First-principles data

H3PO4 attack on a Si(OH)3-OSiF3 cluster representing SiO2 with Si–O bond rupture in aqueous medium, microsolvated by 3 extra waters, 1 mol/L etchant, associative route
functional: ωB97M-V/SMD//B3LYP-D4
remark: this method missed its lab check
ΔE_elec of the reactant complex vs. separated reactants: -59.4 kJ/mol
ΔE_elec of TS1 (Si-O formation) vs. separated reactants: -28.2 kJ/mol
electronic energy of the adduct intermediate relative to the separated reactants: -41.1 kJ/mol
electronic energy of the second transition state (Si–O bond breaking with hydrogen transfer) with respect to the isolated reactants: -2.3 kJ/mol
ΔEel(separated reactants → product complex): -44.0 kJ/mol

hydrolysis in liquid water of the Si–O linkage of a Si(CH3)2F-OSiH3 cluster representing a low-dielectric-constant organosilicate, model with 3 extra explicit waters, reacting associatively in pure water
functional: ωB97M-V/SMD//B3LYP-D4
remark: this method missed its lab check
ΔE_elec of the reactant complex vs. separated reactants: -22.8 kJ/mol
electronic energy of the first transition structure (Si–O formation accompanied by 2 H transfers) measured from the reactants at infinite separation: 58.3 kJ/mol
electronic energy of the adduct intermediate relative to the separated reactants: 42.1 kJ/mol
electronic energy of the second transition state (Si–O bond breaking with hydrogen transfer) with respect to the isolated reactants: 42.3 kJ/mol
ΔEel(separated reactants → product complex): -17.6 kJ/mol

aqueous cleavage of the Si-Ge bond of Si(OSiH3)3-GeH3 (a cluster model of SiGe under its native oxide) by water, model with 3 extra explicit waters, reacting associatively in pure water
functional: ωB97M-V/SMD//B3LYP-D4
remark: this method missed its lab check
ΔE_elec of the reactant complex vs. separated reactants: -28.4 kJ/mol
ΔE_elec of TS1 (Si-O formation) vs. separated reactants: 2.2 kJ/mol
electronic energy of formation of the first intermediate (adduct) from the isolated reactants: -0.5 kJ/mol
electronic energy of the second transition state (Si–Ge bond breaking with hydrogen transfer) with respect to the isolated reactants: 39.7 kJ/mol
electronic energy of the post-cleavage intermediate Int2 (new ligand on the central atom) relative to the separated-reactant asymptote: 1.3 kJ/mol
ΔE(TS3, H transfer) relative to isolated reactants: 6.0 kJ/mol

Si–O bond cleavage in SiF3-OSiF3 (a cluster model of SiO2) by OH⁻ in aqueous solution, microsolvated by 3 extra waters, 1 mol/L etchant, associative route
functional: ωB97M-V/SMD//B3LYP-D4
remark: this method missed its lab check
ΔE_elec of the reactant complex vs. separated reactants: -12.3 kJ/mol
electronic energy of the adduct intermediate relative to the separated reactants: -182.6 kJ/mol
electronic energy of the silicon–oxygen bond cleavage transition state (TS2) referenced to the infinitely separated reactants: -131.9 kJ/mol
ΔEel(separated reactants → product complex): -176.1 kJ/mol

hydrolytic ring opening of the silicon nitride model cluster Si(NH2)2NH(SiH2NH)2 at the Si–N bond of Si(NH2)2-NH with H3PO4 assistance in aqueous solution, microsolvated by 3 extra waters, 1 mol/L etchant, associative route
functional: ωB97M-V/SMD//B3LYP-D4
remark: this method missed its lab check
ΔE_elec of the reactant complex vs. separated reactants: -82.7 kJ/mol
ΔE_elec of TS1 (Si-O formation) vs. separated reactants: -57.1 kJ/mol
electronic energy of formation of the first intermediate (adduct) from the isolated reactants: -71.1 kJ/mol
electronic energy of TS2 (2 H transfers) relative to the separated reactants: -69.5 kJ/mol
electronic energy of the adduct intermediate IM2 with respect to the separated reactants: -133.5 kJ/mol
ΔE(TS3, H transfer) relative to isolated reactants: -103.3 kJ/mol

Ga–O bond cleavage in GaF2(H2O)-OGa(OH)2(H2O) (a cluster model of Ga2O3) by HF together with H3O⁺ in aqueous solution, pathway with the new ligand coordinating to the metal first, 3 additional explicit waters, preformed etchant complex at 1 mol/L
functional: ωB97M-V/SMD//B3LYP-D4
remark: this method missed its lab check; includes the metal's uptake of water; the metal may hold too few waters; forms with a further bridge, which can be much lower, were left out
ΔE_elec of the reactant complex vs. separated reactants: -118.6 kJ/mol
electronic energy of the first saddle point (Ga–F bond making with H transfer) relative to the separated-reactant asymptote: -90.4 kJ/mol
electronic energy ΔE of the intact-bond intermediate with a new non-aqua ligand on the metal, measured from the isolated reactants: -160.8 kJ/mol
electronic energy of the gallium–oxygen bond cleavage transition state (TS2) referenced to the infinitely separated reactants: -113.5 kJ/mol
ΔEel(separated reactants → product complex): -130.2 kJ/mol

aqueous cleavage of the Si-Cl bond of Si(OSiH3)(OH)2-Cl (a cluster model of SiO2 with leftover Cl) by HF, microsolvated by 3 extra waters, 1 mol/L etchant, associative route
functional: ωB97M-V/SMD//B3LYP-D4
remark: this method missed its lab check
ΔE_elec of the reactant complex vs. separated reactants: -34.2 kJ/mol
electronic energy of the first transition structure (Si–F formation accompanied by 2 H transfers) measured from the reactants at infinite separation: -15.2 kJ/mol
electronic energy of the adduct intermediate relative to the separated reactants: -54.1 kJ/mol
electronic energy of the silicon–chlorine bond cleavage transition state (TS2) referenced to the infinitely separated reactants: -52.3 kJ/mol
ΔEel(separated reactants → product complex): -94.0 kJ/mol

water attack on the SiN_x model cluster Si(OH)3-N(SiH3)2 in the aqueous phase with rupture of the Si–N bond, model with 3 extra explicit waters, reacting associatively in pure water
functional: ωB97M-V/SMD//B3LYP-D4
remark: this method missed its lab check
ΔE_elec of the reactant complex vs. separated reactants: -42.5 kJ/mol
electronic energy of the first transition structure (Si–O formation accompanied by 2 H transfers) measured from the reactants at infinite separation: 29.8 kJ/mol
electronic energy of formation of the first intermediate (adduct) from the isolated reactants: 25.8 kJ/mol
ΔE_elec of the H-transfer transition state TS2 vs. separated reactants: 39.8 kJ/mol
electronic energy of the adduct intermediate IM2 with respect to the separated reactants: -16.2 kJ/mol
ΔEel of the Si–N bond-breaking transition state TS3 vs. separated reactants: -14.3 kJ/mol

H2SO4-assisted Si-O hydrolysis step in aqueous etching of SiO2 (modeled by the Si(OH)2F-OSiH3 cluster), microsolvated by 3 additional H2O, c(preassociated etchant) = 1 mol/L, associative path
functional: ωB97M-V/SMD//B3LYP-D4
remark: this method missed its lab check
ΔE_elec of the reactant complex vs. separated reactants: -49.6 kJ/mol
ΔE_elec of TS1 (Si-O formation) vs. separated reactants: -14.5 kJ/mol
electronic energy of formation of the first intermediate (adduct) from the isolated reactants: -28.5 kJ/mol
ΔE_elec of the H-transfer transition state TS2 vs. separated reactants: -7.7 kJ/mol
electronic energy of the adduct intermediate IM2 with respect to the separated reactants: -16.2 kJ/mol
ΔE(TS3, H transfer) relative to isolated reactants: -8.3 kJ/mol

aqueous cleavage of the Si-O bond of Si(OH)2-O in the ring Si(OH)2O(SiH2O)2 (a cluster model of strained SiO2) by HF with H3O⁺, microsolvated by 3 additional H2O, c(preassociated etchant) = 1 mol/L, associative path
functional: ωB97M-V/SMD//B3LYP-D4
remark: this method missed its lab check
ΔE_elec of the reactant complex vs. separated reactants: -36.7 kJ/mol
electronic energy of the first saddle point (Si–F bond making with H transfer) relative to the separated-reactant asymptote: -14.8 kJ/mol
electronic energy of formation of the first intermediate (adduct) from the isolated reactants: -28.3 kJ/mol
ΔE_elec of the H-transfer transition state TS2 vs. separated reactants: -26.9 kJ/mol
electronic energy of the adduct intermediate IM2 with respect to the separated reactants: -36.4 kJ/mol
ΔEel of the Si–O bond-breaking transition state TS3 vs. separated reactants: -36.0 kJ/mol

Si–N bond cleavage in Si(CH2SiH3)(OH)2-NHSiH3 (a cluster model of SiCN) by OH⁻ in aqueous solution, microsolvated by 3 extra waters, 1 mol/L etchant, associative route
functional: ωB97M-V/SMD//B3LYP-D4
remark: this method missed its lab check
ΔE_elec of the reactant complex vs. separated reactants: -80.4 kJ/mol
ΔE_elec of TS1 (Si-O formation) vs. separated reactants: -25.4 kJ/mol
electronic energy of the adduct intermediate relative to the separated reactants: -59.6 kJ/mol
electronic energy of the second transition state (Si–N bond breaking with hydrogen transfer) with respect to the isolated reactants: -17.6 kJ/mol
ΔEel(separated reactants → product complex): -103.6 kJ/mol

the aqueous cleavage of the Si-O bond of Si(OH)F2-OSiH3 (a cluster model of SiO2) by H2PO4⁻, 3 further explicit waters, etchant at 1 mol/L, associative path
functional: ωB97M-V/SMD//B3LYP-D4
remark: this method missed its lab check
ΔE_elec of the reactant complex vs. separated reactants: -54.2 kJ/mol
ΔE_elec of TS1 (Si-O formation) vs. separated reactants: -56.6 kJ/mol
electronic energy of the adduct intermediate relative to the separated reactants: -71.4 kJ/mol
electronic energy of the second transition state (Si–O bond breaking with hydrogen transfer) with respect to the isolated reactants: -16.3 kJ/mol
ΔEel(separated reactants → product complex): -46.7 kJ/mol